Computed values

(010) ZrTi₂O surface in Cmmm by r2SCAN+rVV10 → γ_surf 2.60 J/m^2
Sr3Lu4O9 in R3, site: Sr1 by an estimate of Ce³⁺'s light (r2SCAN+U ΔSCF and a learned potential's force constants, scaled to measurement) → estimated E_em (Ce³⁺, 5d→4f) 2.11 eV
Cu3Mn(BrO3)6 in P-1 by r²SCAN (remark: the magnetic order is undecided) → highest magnetic moment on any atom 4.07 μB, μ_0M_s 0.12 T, FM stabilisation energy against the most favourable competing order -5 meV per magnetic atom
GdLuO₃ in Pnma by r²SCAN → cell volume per atom 13.7 Å^3/atom
CaIn₂S₄ (calcium indium sulfide) in Pnma by r2SCAN+rVV10 → magnetic moment per atom 0.00 Bohr magnetons per atom
Mg2AlAsN4 in P1, (1-10) surface by r²SCAN (remark: may be polar) → γ_surf 1.71 J/m^2
Sc3Zn3N in Fd-3m, (110) surface by r2SCAN+rVV10 → γ_surf 1.89 J/m^2
AgGa₅S₈ in F4̄3m by r²SCAN → cell volume per atom 19.3 Å^3/atom